First-principles data

Crystal & Space group & System & Theory & Remark & Result \\
\hline
YNbO4 & P21 & - & PBEsol & - & a 5.158 Å; unit cell dimension b 5.177 Å; cell length c 5.333 Å \\
B$_2$PN & No. 115 & Se replacing P, substitution level 1/8 & PBEsol & doubtful: it includes the strain energy of another functional's geometry & substitutional energy 2.55 eV \\
NaFeAs & P4/nmm & (100) surface, 3.9 Å film & PBEsol & doubtful: it includes the strain energy of another functional's geometry & specific surface energy 1.14 J m-2 \\
MoReS$_2$Te$_2$ & No. 44 & Bi replacing Te (next to 2 Mo and 1 Re), dopant: Bi, 25% & r2SCAN & - & a 7.017 Å; unit cell dimension b 7.491 Å; cell length c 10.34 Å; doped-site bond distance d$_{avg}$, averaged over the 3 nearest neighbours 2.983 Å; atomic volume change ΔΩ/Ω$_0$ 1.862 % \\